First-principles data

LiMoF$_6$ (#12) was studied in r2SCAN+U, where its molybdenum 4d occupation number per atom equals 3.1, its barycentre of the filled part of the Mo 4d band referenced to the valence band edge E$_v$ equals -5.45 eV, its fluorine 2p occupation number per atom equals 5.5 and its barycentre of the filled part of the F 2p band referenced to the valence band edge E$_v$ equals -4.32 eV.

Within r²SCAN, ZnGa$_4$Al$_7$ (#164) is found to have a small-sphere absorption in water over the 400–700 nm range of 2.2 μm²/μm³ and a small-sphere absorption in water over the 700–1350 nm range of 0.68 μm²/μm³.

BaMgBr$_4$ (#88) was studied in r2SCAN+rVV10, where its barium 5p occupation number per atom equals 6.0, its barycentre of the filled part of the Ba 5p band referenced to the valence band edge E$_v$ equals -11.20 eV, its bromine 4p occupation number per atom equals 5.8 and its barycentre of the filled part of the Br 4p band referenced to the valence band edge E$_v$ equals -1.25 eV.

Ta$_3$C$_2$ (#164) was studied in r²SCAN, where its small-sphere absorption in water over the 400–700 nm range equals 13 μm²/μm³ and its small-sphere absorption in water over the 700–1350 nm range equals 4.6 μm²/μm³.

SrIn$_6$Sn$_5$ (#71) was studied in r²SCAN, where its EFG V$_{zz}$ (Sr) equals 0.67 ×10²¹ V/m², its Sr quadrupolar asymmetry parameter η$_Q$ equals 0.50, its magnitude of the Sr quadrupole coupling constant equals 4.92 MHz and its max. NQR freq. (Sr) equals 0.804 MHz.

AgNiCoF$_6$ (#15) was studied in r2SCAN+U, where its silver 4d occupation number per atom equals 9.9, its barycentre of the filled part of the Ag 4d band referenced to the valence band edge E$_v$ equals -0.79 eV, its nickel 3d occupation number per atom equals 8.1, its barycentre of the filled part of the Ni 3d band referenced to the valence band edge E$_v$ equals -2.86 eV, its cobalt 3d occupation number per atom equals 6.7 and its barycentre of the filled part of the Co 3d band referenced to the valence band edge E$_v$ equals -5.72 eV.

Y$_2$CBi (#166) was studied in r²SCAN, where its reflectivity (450 nm) equals 49 %, its reflectivity (550 nm) equals 52 %, its reflectivity (633 nm) equals 51 % and its reflectivity (650 nm) equals 51 %.

Within r2SCAN+rVV10, La$_3$Si$_3$Cl$_2$ (#12) is found to have an unscreened intraband plasma energy of 1.86 eV, a minimum unscreened ħω_p over polarizations of 0.63 eV, a lowest bulk plasmon energy of 12.18 eV, a solar absorptance of an opaque sample of 60 %, a visible light transmission (VLT) through a 10 nm film of 38 % and a width of the hyperbolic frequency range of 0.04 eV.

SrPd$_4$AlSn$_2$ (#166) was studied in r²SCAN, where its width of the hyperbolic frequency range equals 0.00 eV and its average imaginary part of the interband relative permittivity (800–2500 nm) equals 18.

Within r²SCAN, LaCm(PO$_4$)$_2$ (#119) is found to have a shortest P–O bond length of 1.54 Å, a shortest Cm–O bond length of 2.43 Å and a shortest La–O bond length of 2.45 Å.

Within r2SCAN with spin–orbit coupling, KSrVO$_4$ (#62) is found to have a spin-orbit-induced spin splitting in the valence band of 0.00 meV, an α (VB spin splitting) of 0.00 eV Å, a spin splitting of the conduction band of 0.00 meV and a SOC-induced spin-splitting parameter α (conduction band) of 0.00 eV Å.

Ba$_2$MnTaO$_6$ (#15) was studied in HSE, where its calculated lowest direct bandgap equals 2.67 eV and its calculated E$_g$ (with SOC) equals 2.67 eV.

Within r²SCAN, La$_3$Rh$_7$Ge$_2$ (#166) is found to have a germanium 4s occupation number per atom of 1.3, a barycentre of the filled part of the Ge 4s band referenced to the Fermi energy of -9.54 eV, a germanium 4p occupation number per atom of 2.6 and a barycentre of the filled part of the Ge 4p band referenced to the Fermi energy of -4.15 eV.

Within r2SCAN+U, Li$_8$MnO$_6$ (#148) is found to have a magnetic polarization J of 0.29 T.

Within r²SCAN, LaCu$_4$In$_8$ (#139) is found to have an unscreened intraband plasma energy of 4.96 eV, a lowest bulk plasmon energy of 11.97 eV, a LSPR quality factor −ε′/ε″ (λ = 633 nm) of 0.71, a solar absorptance of an opaque sample of 26 %, a visible light transmission (VLT) through a 10 nm film of 15 % and a width of the hyperbolic frequency range of 0.00 eV.

Ba$_2$Pd$_6$GaB (#166) was studied in r²SCAN, where its reflection dip wavelength λ$_{dip}$ equals 740 nm and its R$_{min}$ at the reflectivity dip equals 43 %.